We ran revTPSS on rhombohedral VTiN2 [R-3m] (under biaxial strain of -2.25% in the (0001) plane) and found that its density of states N(E) averaged over approximately E_F ± 0.2 eV is 0.584 states/eV per atom.
When trigonal Zn2Mg4STe5 [P3m1] is calculated with HSE03+SOC, the volume per atom is 24.1 A^3/atom.
When monoclinic Ac4SiGeI4 [P2/m] ((001) plane strained biaxially by +2.4%, remaining dimensions unchanged) is calculated with rev-vdW-DF2, the average distance from each atom to its closest neighbor is 3.304 Å, the distance from actinium to the closest atom in its first coordination shell is 3.217 Å and the longest Ac bond length in the first coordination shell is 3.435 Å.
When Ca3SiO [Imma] (+1% uniaxial strain along [100]) is calculated with PBEsol, the strain energy is 0.698 meV per atom and the uniaxial tensile stress (negative in compression) is 1.207 GPa.
When monoclinic ScCsH2P2O8 [P21/c] (+1.5% strain applied along the [100] axis) is calculated with r2SCAN+D3(BJ), the computed bandgap energy is 5.62 eV.
When trigonal Mg2SrTe3 [P-3m1] is calculated with MS2, the m_h* (harmonic average over directions) is 0.343 m0.
We ran MACE-MPA-0 (machine-learned potential) on tetragonal Zn2IrY3 [P4/mmm] and found that its polycrystalline shear modulus in the Voigt-Reuss-Hill approximation is 35.81 GPa, its VRH Young's modulus is 92.61 GPa, its elastic stiffness coefficient c11 is 120.5 GPa, its elastic stiffness coefficient c12 is 66.63 GPa, its elastic stiffness coefficient c13 is 55.06 GPa and its elastic stiffness coefficient c33 is 89.22 GPa.
We ran PET-OMat-S (machine-learned potential) on MoIrCu2Al2 [Fmm2] and found that its polycrystalline shear modulus in the Voigt-Reuss-Hill approximation is 34.45 GPa, its VRH Young's modulus is 96.70 GPa, its Poisson's ratio ν_H in the Hill approximation is 0.403, its polycrystalline longitudinal sound velocity is 4.815 km/s, its transverse acoustic velocity v_T in polycrystalline form is 1.937 km/s and its Debye temperature (elastic) is 270.1 K.
When D022 niobium trialuminide [I4/mmm] (under biaxial strain of +2% in the (110) plane) is calculated with revTPSS, the volume per atom is 16.3 A^3/atom.
When trigonal CdGaCsCl6 [P312] is calculated with PET-OMAD-S (machine-learned potential), the enthalpy of formation is -1.35 eV/atom.
We ran HSE06 on rhombohedral Al3CrZn2O8 [R-3m] (remark: doubtful: it includes the strain energy of another functional's geometry) and found that its enthalpy of formation is -2.65 eV/atom.
When cubic Sc2GeO4 [Fd-3m] (under 12 GPa) is calculated with DD-PBE0, the computed bandgap energy is 2.85 eV.
We ran PET-OMat-S (machine-learned potential) on trigonal V2Mo3TiN6 [P3m1] and found that its lowest optical phonon frequency at Γ (imaginary shown as negative) is 96.32 cm^-1.
When monoclinic AlIn3N2As2 [Pm] is calculated with LAK (remark: doubtful: it includes the strain energy of another functional's geometry), the enthalpy of formation is -0.19 eV/atom.
We ran PBEsol on monoclinic Cu5AgNi2 [C2/m] and found that its volume per atom is 11.8 A^3/atom.
When monoclinic Ti5Te8 [C2/m] is calculated with r2SCAN, the average distance from the Ti site to its first coordination shell is 2.818 Å.
We ran vdW-DF3-opt1 on tetragonal AlAuS2 [I-42d] and found that its volume per atom is 20.7 A^3/atom.
We ran SevenNet-0 (machine-learned potential) on tetragonal TaSrO3 [I4/mcm] and found that its volume per atom is 13.5 A^3/atom.
We ran PBEsol on AlB3N2P2 [Pmm2] and found that its density of states N(E) averaged over approximately E_F ± 0.2 eV is 0.165 states/eV per atom.
When monoclinic ordered YSn0.75Si1.25 [C2] is calculated with HSE06, the enthalpy of formation is -0.43 eV/atom.
We ran r2SCAN on monoclinic Al2In2SeS3 [Cm] (Cm atomic arrangement with 60% mixed pairs) and found that its density of states N(E) averaged over approximately E_F ± 0.4 eV is 0.070 states/eV per atom and its configurational energy relative to the ordered Cm structure containing 40% unlike pairs is -5.889 meV per atom.
We ran HSE06+D3(BJ) on hexagonal VW3Se8 [P-6m2] and found that its highest spin moment of any atom is 1.262 Bohr magnetons.
We ran r2SCAN on monoclinic ZnHgCd2S4 [Pm] (under biaxial strain of -1.5% in the (001) plane) and found that its unit cell dimension a is 6.577 Å, its cell parameter along the b axis is 4.002 Å, its c lattice constant is 7.202 Å, its density is 5.423 g/cm³, its average distance from each atom to its closest neighbor is 2.434 Å and its distance from mercury to the closest atom in its first coordination shell is 2.525 Å.
When tetragonal Ni12Pt3Fe [P4/mmm] (under 2 GPa) is calculated with PBEsol, the net magnetic moment μ is 0.72 μB per atom.